Calculated properties

With r2SCAN+rVV10, we obtain for orthorhombic AlScTe₃ [Cmc2₁, No. 36] a density ρ of 4.81 g cm⁻³, a formation energy with respect to competing phases of 1 meV atom⁻¹ and a cohesive energy (E_coh) of 4.08 eV/atom.
With r²SCAN, we obtain for orthorhombic Al₂Ag₁₀Sr [Immm, No. 71] a density ρ of 8.28 g cm⁻³, a formation energy with respect to competing phases of 32 meV atom⁻¹, a cohesive energy (E_coh) of 3.00 eV/atom and a DOS at E_F of 0.30 per eV per atom.
Calculations on rhombohedral Al₂Cr₅C₃ [R3̄m, No. 166] with r²SCAN yield a density ρ of 5.36 g cm⁻³, a formation energy with respect to competing phases of 18 meV atom⁻¹, a cohesive energy (E_coh) of 4.83 eV/atom and a DOS at E_F of 0.49 per eV per atom.
With r²SCAN, we obtain for cubic Ti₃HfN [Pm3̄m, No. 221] a density ρ of 7.41 g cm⁻³, a formation energy with respect to competing phases of 134 meV atom⁻¹, a cohesive energy (E_coh) of 5.80 eV/atom and a DOS at E_F of 0.87 per eV per atom.
With r²SCAN, we obtain for trigonal Mg₃Si₂O₉H₄ [P31m, No. 157] a density ρ of 2.58 g cm⁻³, a formation energy with respect to competing phases of -10 meV atom⁻¹ and a cohesive energy (E_coh) of 5.17 eV/atom. Experiment gives it a density of 2.55 g/cm³ (lizardite).
With r²SCAN, we obtain for hexagonal GaV₄C₂ [P6₃/mmc, No. 194] a density ρ of 6.24 g cm⁻³, a formation energy with respect to competing phases of -1 meV atom⁻¹, a cohesive energy (E_coh) of 5.83 eV/atom and a DOS at E_F of 0.46 per eV per atom.
With r2SCAN+rVV10, we obtain for β-cupric hypophosphite a density ρ of 2.84 g cm⁻³, a formation energy with respect to competing phases of 176 meV atom⁻¹ and a cohesive energy (E_coh) of 3.95 eV/atom.
Calculations on Rb3Mg2H7 [I4/mmm] with r²SCAN yield a density ρ of 2.73 g cm⁻³, a formation energy with respect to competing phases of 4 meV atom⁻¹ and a cohesive energy (E_coh) of 2.16 eV/atom.
With r²SCAN, we obtain for beta-triberyllium dinitride a density ρ of 2.70 g cm⁻³, a formation energy with respect to competing phases of 31 meV atom⁻¹ and a cohesive energy (E_coh) of 5.38 eV/atom. In experiments on Be3N2 (P63/mmc), the density is 2.71 g/cm³ (β, hexagonal, theoretical density).
Calculations on LiAuS [Fddd] with r²SCAN yield a density ρ of 6.83 g cm⁻³, a formation energy with respect to competing phases of -7 meV atom⁻¹ and a cohesive energy (E_coh) of 3.46 eV/atom.
Calculations on orthorhombic CaSi₆N₈ [Imm2, No. 44] with r²SCAN yield a density ρ of 3.03 g cm⁻³, a formation energy with respect to competing phases of 43 meV atom⁻¹ and a cohesive energy (E_coh) of 5.82 eV/atom.
With r2SCAN+rVV10, we obtain for orthorhombic BiSb₃Se₆ [Pmc2₁, No. 26] a density ρ of 6.20 g cm⁻³, a formation energy with respect to competing phases of 6 meV atom⁻¹ and a cohesive energy (E_coh) of 3.03 eV/atom.